Computed values

Compound & Case & Theory & Remark & Result \\
\hline
an O vacancy with added N near the interface of amorphous HfO2 on amorphous Al2O3 & 0.1 Å into the amorphous Al2O3 from interface 1 & HSE06 & one site in one model; the defect moves or rebonds away from this site; includes a wider rearrangement of the stack; an unsure charge correction; its depth differs with its charge; this method missed its lab check & E$_t$ − E$_v$ (+4/+2), a-HfO$_2$ 1.47 eV \\
N on O's site near the interface of amorphous HfO2 on amorphous SiO2 & 0.7 Å into the amorphous HfO2 from interface 1, at a site bonded to 1 Hf + 1 Si & r²SCAN & one site in one model; a metastable level in HSE06; the glass itself may hold the carrier; the same calculation in HSE06 missed its lab check & E$_t$ − E$_v$ (+1/0), a-HfO$_2$ 0.71 eV; E$_t$ − E$_v$ (0/-1), a-HfO$_2$ 0.84 eV \\